DFT results

rVV10 predicts that TlCdFBr2 in P21/m (+1% biaxial strain in the (001) plane) has a total energy per atom referenced to zero strain of 0.530 meV atom⁻¹ and an average in-plane stress (tensile positive) of 0.321 GPa.

SG4 predicts that F3 Fr1 K2 in P$\bar{3}$m1 (uniaxial strain ε = +1.2% along [0001]) has a total energy per atom referenced to zero strain of 0.187 meV atom⁻¹ and a uniaxial stress (tension positive) of 0.362 GPa.

WC predicts that YTlSSe in P-6m2 (-3.6% uniaxial strain along [0001], other dimensions held) has a total energy per atom referenced to zero strain of 10.04 meV atom⁻¹ and a uniaxial stress (tension positive) of -3.427 GPa.

r²SCAN gives In1 V2 in I4/mmm (biaxial ε$_∥$ = -3%, (001) plane) (remark: doubtful) a total energy per atom referenced to zero strain of 26.81 meV atom⁻¹.

LDA predicts that Ga2 S1 Se1 Te2 Zn1 in P1 (biaxial ε$_∥$ = -2%, (100) plane) has a total energy per atom referenced to zero strain of 5.271 meV atom⁻¹ and an average in-plane stress (tensile positive) of -1.715 GPa.

PBEsol gives Al3 Ga1 N5 Y1 in Imm2 (biaxial ε$_∥$ = +1%, (100) plane) a total energy per atom referenced to zero strain of 2.710 meV atom⁻¹ and an average in-plane stress (tensile positive) of 3.608 GPa.

MACE-MPA-0 (machine-learned potential) gives Al2 Rh1 Ru2 Ti1 in Cmmm (uniaxial strain ε = +2.4% along [010]) a total energy per atom referenced to zero strain of 7.414 meV atom⁻¹ and a uniaxial stress (tension positive) of 7.074 GPa.

PBEsol gives Cd4Zn3S6Se in R3m (-0.5% biaxial strain in the (0001) plane) a total energy per atom referenced to zero strain of 0.384 meV atom⁻¹ and an average in-plane stress (tensile positive) of -0.545 GPa.

r2SCAN+D3(BJ)-ATM+SOC predicts that RbAg2RhF6 in R-3 (+0.8% biaxial strain in the (11-20) plane) has a total energy per atom referenced to zero strain of 0.260 meV atom⁻¹ and an average in-plane stress (tensile positive) of 0.322 GPa.

Tersoff (force field) predicts that beta-beryllium monoxide (biaxial ε$_∥$ = +1.2%, (001) plane) has a total energy per atom referenced to zero strain of 3.609 meV atom⁻¹ and an average in-plane stress (tensile positive) of 5.543 GPa.

rVV10 gives Au1 P1 S2 in Pm ((100) biaxial strain, ε$_∥$ = +2%, ε$_⊥$ = 0) a total energy per atom referenced to zero strain of 6.840 meV atom⁻¹ and an average in-plane stress (tensile positive) of 2.295 GPa.

GFN1-xTB (tight binding) gives O5 Se1 Ti6 in P$\bar{6}$2m (biaxial ε$_∥$ = -2%, (10$\bar{1}$0) plane) a total energy per atom referenced to zero strain of 8.773 meV atom⁻¹ and an average in-plane stress (tensile positive) of -6.230 GPa.

r²SCAN gives Cd5 S2 Se3 in R3m ((0001) biaxial strain, ε$_∥$ = +1%, ε$_⊥$ = 0) a total energy per atom referenced to zero strain of 2.117 meV atom⁻¹ and an average in-plane stress (tensile positive) of 1.204 GPa.

rigid-ion Morse (force field) predicts that quartz-type germanium(IV) oxide (uniaxial strain ε = +0.8% along [1$\bar{1}$00]) has a total energy per atom referenced to zero strain of 0.137 meV atom⁻¹ and a uniaxial stress (tension positive) of 0.278 GPa.

PET-OMat-S (machine-learned potential) predicts that Al1 Au4 Ca2 Ga1 Mg2 in C222 (biaxial ε$_∥$ = -1.5%, (010) plane) has a total energy per atom referenced to zero strain of 1.899 meV atom⁻¹ and an average in-plane stress (tensile positive) of -0.912 GPa.

GFN1-xTB (tight binding) gives 3C-carborundum ((111) biaxial strain, ε$_∥$ = +4.5%, ε$_⊥$ = 0) a total energy per atom referenced to zero strain of 67.66 meV atom⁻¹ and an average in-plane stress (tensile positive) of 19.36 GPa.

PBEsol+D3(BJ) predicts that C1 Cs1 F1 O3 Sr1 in P$\bar{6}$m2 (biaxial ε$_∥$ = +1.5%, (11$\bar{2}$0) plane) has a total energy per atom referenced to zero strain of 1.523 meV atom⁻¹ and an average in-plane stress (tensile positive) of 1.422 GPa.

SCAN+rVV10 predicts that Ga1 S1 Se1 Tl1 in P6$_3$mc (biaxial ε$_∥$ = +1.2%, (0001) plane) has a total energy per atom referenced to zero strain of 2.152 meV atom⁻¹ and an average in-plane stress (tensile positive) of 1.123 GPa.

BEEF-vdW predicts that aluminum monophosphide in P4$_2$/mnm (biaxial ε$_∥$ = +0.5%, (100) plane) has a total energy per atom referenced to zero strain of 0.341 meV atom⁻¹ and an average in-plane stress (tensile positive) of 0.590 GPa.

WC gives bct Si in I4/mmm (+0.75% uniaxial strain along [001]) a total energy per atom referenced to zero strain of 0.597 meV atom⁻¹ and a uniaxial stress (tension positive) of 1.182 GPa.

r²SCAN predicts that stannite Cu$_2$HgSnS$_4$ (uniaxial strain ε = -1.6% along [100]) has a total energy per atom referenced to zero strain of 0.696 meV atom⁻¹ and a uniaxial stress (tension positive) of -0.639 GPa.

vdW-DF2 predicts that tantalum monophosphide in I4$_1$md (uniaxial strain ε = -3.6% along [001]) has a total energy per atom referenced to zero strain of 13.47 meV atom⁻¹ and a uniaxial stress (tension positive) of -7.163 GPa.

PBEsol predicts that Ag1 As1 O4 Zn1 in I$\bar{4}$ (biaxial ε$_∥$ = -0.75%, (001) plane) has a total energy per atom referenced to zero strain of 0.353 meV atom⁻¹ and an average in-plane stress (tensile positive) of -0.524 GPa.

LDA gives beryllium monosulfide in P4$_2$/mnm (uniaxial strain ε = +1% along [001]) a total energy per atom referenced to zero strain of 0.746 meV atom⁻¹ and a uniaxial stress (tension positive) of 1.672 GPa.